| Crystal | Space group | Method | Density of states effective mass for electrons [m_0] | Effective density of states for electrons at room temperature [cm⁻³] | Energy difference between the first and second conduction bands [eV] | m$_{h}$* [m_0] | m$_{h}$* (DOS) [m_0] | Effective density of states in the valence band at room temperature [cm⁻³] |
|---|---|---|---|---|---|---|---|---|
| BaBiSe3 | P212121 | r²SCAN+rVV10 | 1.2 | 3.5e+19 | 0.00 | 0.96 | 1.9 | 6.6e+19 |